DFT results

Q: What does r2SCAN+D4 give for a sheet of rhombohedral BiSbSe2Te in No. 160 (1 layer)?
A: The mean electron mass is 0.11 m_e.

Q: What does PET-OMAD-S (machine-learned potential) give for hexagonal ZnAuTi4C2 in No. 187?
A: The elastic constant C44 is 50.04 GPa, the Poisson's ratio (Hill average) is 0.296, the longitudinal speed of sound in a polycrystal is 5.506 km/s, the transverse speed of sound in a polycrystal is 2.964 km/s and the elastic Debye temperature is 414.9 K.

Task: estimate the rVV10 result for B4Te3SeS4 in P1.
Answer: volume 25 Å³/atom

Task: estimate the HSE06 result for tetragonal Al3Co2Mn in No. 123.
Answer: density of states within about 0.2 eV of the Fermi level 0.311 states/eV per atom, spin polarisation near the Fermi level -0.56 % and largest spin moment on one atom 3.321 μB

Task: estimate the r²SCAN result for monoclinic ordered Na0.75Li0.25HSe in No. 3.
Answer: mean electronic relative permittivity 2.847 and long-wavelength refractive index (mean over directions) 1.687

Q: What does r²SCAN give for Ga_B in orthorhombic NiFeB in No. 62 (12.5% Ga)?
A: The density of states within about 0.4 eV of the Fermi level is 0.453 states/eV per atom, the spin polarisation near the Fermi level is -51.34 %, the net spin moment of the cell is 21.27 μB and the largest spin moment on one atom is 2.684 μB.

Task: estimate the r2SCAN+rVV10 result for monoclinic Co3Ru2 in No. 12 (remark: doubtful: it includes the strain energy of another functional's geometry).
Answer: energy of formation 0.2 eV/atom

Q: What does HSE06 give for hexagonal Pt4UB in No. 191?
A: The density of states within about 0.4 eV of the Fermi level is 0.303 states/eV per atom, the spin polarisation near the Fermi level is 10.99 % and the largest spin moment on one atom is 2.045 μB.

Task: estimate the HSE06 result for F_H (1-fold site) in cubic Rh3Ca4H12 in No. 229 (1 in 24) (remark: doubtful).
Answer: density of states within about 0.4 eV of the Fermi level 0.109 states/eV per atom

Task: estimate the r²SCAN result for Cu substituting for Mg in MgAlNO in Pca21 (1 in 8).
Answer: net spin moment of the cell 1 μB and largest spin moment on one atom 0.568 μB

Q: What does r²SCAN give for Nb_Ta (next to 7 Al, 5 Cu, 1 Ta and 3 W) in monoclinic Al4Cu4WTa3 in No. 8 (1 in 9)?
A: The substitution energy is -0.1 eV.

Task: estimate the SevenNet-l3i5 (machine-learned potential) result for tetragonal CuIrTi4 in No. 123 (remark: without LO-TO splitting).
Answer: top optical phonon 297 cm-1

Task: estimate the r2SCAN+SOC result for a neutral Cu-on-Pd antisite in Pd2CuIn in P4/mmm (32-atom cell).
Answer: density of states within about 0.4 eV of the Fermi level 0.262 states/eV per atom

Task: estimate the r²SCAN result for Co substituting for Nb in Nb3S4 in P63/m (1 in 12).
Answer: substitution energy 2.0 eV

Q: What does TASK give for Va_Pd[0] in a sheet of palladium dichloride (36-atom cell)?
A: The net spin moment of the cell is 2 μB and the largest spin moment on one atom is 0.493 μB.

Task: estimate the r²SCAN result for Re_Mo in tetragonal Ni2CoMoSi5 in No. 119 (1 in 5).
Answer: substitution energy 0.6 eV